O dangling bond (backed by two Hf) near the interface of amorphous HfO2 on monolayer MoS2, 1.2 Å into the a-HfO2 from interface 1 by HISS (remark: one site in one model; a metastable level in HSE06; the glass itself may hold the carrier; the same calculation in HSE06 missed its lab check) => trap energy above the valence band of 1L MoS2, +1/0 transition 0.60 eV, trap energy above the valence band of 1L MoS2, 0/-1 transition 0.19 eV